{"compound": "α-quartz SiO2(10-10) surface with 7.6 vicinal silanols/nm²", "system": "band of the antisymmetric Si-O stretch of O bonded to two Si (one mode per cell) at the reacting site after the step O-H* + SiMe3(NMe2) → O-SiMe3* + HNMe2, 1.3 nm² cell", "method": "HSE06-D3(BJ)", "remark": "the product may have lower forms", "bond length averaged over the stretching bonds [Å]": 1.639}
{"compound": "α-Al2O3", "system": "C atom occupying an O lattice site (CO), net spin 0 μB at charge +2 and 1 μB at charge +1", "method": "HSE06", "remark": "it has rearranged away from the named sites; one charge is never the lowest (negative U)", "ΔQ in the one-dimensional configuration coordinate diagram (+2/+1) [amu^½ Å]": 3.46, "ΔR_max between charge states +2 and +1 [Å]": 0.56}
{"compound": "AlN(0001), with three F for every four top Al atoms", "system": "Mo atom (bonded to 2 O and 2 Cl, and to F of the surface) of intact adsorbed MoO2Cl2, coverage 1.00 per nm²", "method": "r2SCAN+rVV10", "remark": "the slab has an unscreened polarization field; a bond of the surface opens", "min. Mo-O bond distance [Å]": 1.73, "longest Mo–O bond [Å]": 1.74, "min. Mo-Cl bond distance [Å]": 2.19, "longest Mo–Cl bond [Å]": 2.22, "adsorbate–surface Mo–F bond length [Å]": 2.27, "vertical offset Δz from the highest non-H atom of the pre-adsorption surface [Å]": 1.1}
{"compound": "step CHCHCC* → C2H2* + C2* on the (001) surface of η2-CuAl (b < c < a) with Al/Cu termination", "method": "harmonic transition-state theory on r2SCAN+rVV10//rev-vdW-DF2", "remark": "the same calculation in rev-vdW-DF2 missed its lab check on barriers", "log10(k_f/s⁻¹) at 200 °C": 1.8, "log10(k_f/s⁻¹) at 300 °C": 3.6, "log10(k_f/s⁻¹) at 400 °C": 4.9, "base-10 logarithm of the per-site reverse rate constant in s⁻¹ at 300 °C and unit coverages": 6.1}
{"compound": "amorphous indium gallium oxide with an atomic In:Ga ratio of 1:2", "system": "O atom (bonded to 1 In and 2 Ga; 3.05 Å from the defect) at an O vacancy holding one H (charge +1; as H on metal; the missing O was bonded to 3 Ga; nearest metals Ga at 1.9 Å, Ga at 1.9 Å, Ga at 2.6 Å, In at 3.2 Å and Ga at 3.3 Å)", "method": "LAK on r2SCAN geometries", "remark": "such values missed their lab check; a learned potential made the glass", "¹⁷O NMR quadrupolar coupling parameter C_Q [MHz]": 5.67}
{"compound": "aminated monoclinic HfO2(001), with 3.8 bridging NH2 and 3.8 bridging OH per nm²", "system": "O atom (in C5HF6O2; bonded to C, and to Hf of the surface) of reacted hexafluoroacetylacetone (enol) (split into C5HF6O2 (on Hf) and H (on O)), coverage 0.95 per nm²", "method": "r2SCAN on r2SCAN+rVV10 geometries", "remark": "the surface is metastable, as it has a lower form; other products may be lower", "Bader charge on O in the ground state [e]": -1.23, "net Bader charge of the core-ionized oxygen atom, core-hole charge included [e]": -0.73, "core-hole-induced increase in the adsorbate's Bader electron count (overestimates CT)": 0.12}
{"compound": "hafnon (HfSiO4)", "system": "B atom occupying a Si lattice site complexed with antisite Si on the Hf sublattice (BSi–SiHf), charge 0, spin 1/2, about C1 symmetry, nucleus: O with 2 Si at 1.67 to 1.86 Å and 1 Hf at 2.24 Å, 2.48 Å from the atom with the most spin", "method": "HSE06", "remark": "a lower, rearranged state exists", "l = 1 component of the spin population in the atom's PAW sphere [electrons]": 0.031}
{"compound": "AlH(CH3)2 adsorbed on Al-terminated RuAl(100) precovered with 1.9 dmbd per nm²", "system": "1.61 nm² cell, dmbd: 2,3-dimethylbutadiene", "method": "RPBE//rev-vdW-DF2", "remark": "the same calculation in rev-vdW-DF2 missed its lab check on clean surfaces; the clean surface's cell may differ in width", "ΔΔE_ads vs. clean surface (positive = weaker binding) [eV]": 0.58}
{"compound": "NbAl3", "space_group": "I4/mmm", "system": "Si on Al's site, the lowest of the inequivalent sites", "method": "PBEsol on r2SCAN geometries", "remark": "not checked against measurements", "Si impurity formation energy, referenced to bulk Si and bulk Al [eV]": 0.04}
{"compound": "Fe_4/MgO(100) (clean surface)", "system": "lowest flat-lying form", "method": "r2SCAN+rVV10", "minimum Fe–Fe distance within the cluster [Å]": 2.28, "shortest distance to a surface O atom [Å]": 2.02, "q_B(cluster) [e]": -0.18, "Hirshfeld-partitioned net spin moment on the supported cluster [Bohr magnetons]": 13.6, "adhesion energy relative to the free cluster frozen in its supported geometry (positive = bound) [eV]": 3.38}
{"compound": "ferroelectric o-phase (Pca21) Hf0.5Zr0.5O2 (001) layer between two grounded Ti-terminated TiN (111) contacts", "system": "8 cation planes thick, ordered alloy, rock-salt TiN strained to fit the film, abrupt single-domain model, polarization counted from cubic fluorite, with Al in place of the metal of the electrode's first plane at its top interface, polarized toward the top interface, at the interface that the polarization points toward", "method": "r2SCAN+rVV10", "remark": "not checked against measurements; the film became distorted at an interface; the film reconstructed here", "density of atomic contacts across the interface between film-side O and electrode-side Al [per nm²]": 12.6, "shortest contact distance between film O and electrode Al atoms [Å]": 1.76, "mean contact distance between the film's oxygen and the electrode's aluminum atoms [Å]": 1.89, "density of atomic contacts across the interface between film-side Hf and electrode-side Al [per nm²]": 8.8, "shortest contact distance between film Hf and electrode Al atoms [Å]": 2.77, "mean contact distance between the film's hafnium and the electrode's aluminum atoms [Å]": 3.13}
{"compound": "unsaturated bond on a Ge atom bonded to three other Ge atoms, close to the interface of HfO2 on Ge(001)", "system": "0.7 Å into the Ge from interface 2, the lower (001) face of Ge against HfO2, total charge 0, reaction: Ge-H + H′2 → Ge-H′ + HH′", "method": "r²SCAN", "remark": "one path at one site in one model; an end point may not be fully relaxed; more than one step, with one saddle converged; not checked against measurements", "transition-state energy relative to the isolated neutral passivated site and gas-phase H2 [eV]": 1.23}
{"compound": "VN", "space_group": "P-6m2", "system": "Zr on V's site, rich limits set by the pure elements or spontaneous vacancies, ignoring other compounds", "method": "RPBE on r2SCAN geometries", "remark": "not checked against measurements", "defect formation energy of dissolved Zr, V-rich chemical potentials, bulk Zr reference [eV]": 1.12, "defect formation energy of dissolved Zr, N-rich chemical potentials, bulk Zr reference [eV]": -0.83}
{"compound": "β-SiC", "system": "antisite C on the Si sublattice complexed with a N atom occupying a C lattice site (CSi–NC), 3C polytype, charge 0, spin 1/2, about C3v symmetry, nucleus: Si with 4 C at 1.87 to 1.94 Å, 3.05 Å from the atom with the most spin, mean of 6 alike", "method": "HSE06", "remark": "the isotropic part lacks core polarization", "isotropic hyperfine interaction with the ²⁹Si nucleus [MHz]": -12.6, "²⁹Si dipolar hyperfine coupling T (A∥ = a_iso + 2T) [MHz]": -2.03}
{"compound": "LiF(100)", "system": "ligand transfer F* + AlH(CH3)2 → H* + AlF(CH3)2, which hands H to a top Li atom (originally bonded to 5 F), 1.18 nm² cell", "method": "r2SCAN+rVV10", "remark": "the ligand ends on another atom", "zero-point energy correction to the reaction energy, from separated reactants to separated products [eV]": -0.01}
{"compound": "metathesis reaction RuCl2(CO)3(g) + SiH3N(CH3)2(g) → Ru(N(CH3)2)Cl(CO)3(g) + SiH3Cl(g)", "method": "PW6B95-D3(BJ)//ωB97X-D3(BJ)", "remark": "not checked against measurements", "reaction enthalpy ΔH_r (298 K) [kJ mol⁻¹]": -2.0}